Computed values

- bare Mo(110) surface, surface Mo atom (bonded to 10 Mo, and to O and N of the adsorbate; level with the adsorbate-free surface's top heavy atom) beside intact adsorbed NO, at a coverage of 0.89/nm²: PBEsol ΔSCF on r²SCAN+rVV10 geometries Mo 3d5/2 core-level binding energy (CLBE, Fermi-level reference, aligned to one measured peak) 228.02 eV, ΔEB(Mo 3d5/2) relative to the substrate line 0.12 eV